Computed values

HSE06 hybrid DFT gives CaFe2Ga2C (space group P4/mmm) a calculated band-gap energy of 0.00 eV.

HSE06 hybrid DFT gives Ac1 Au2 Cs1 Sb2 (space group P3̄m1, #164) a calculated band-gap energy of 0.00 eV.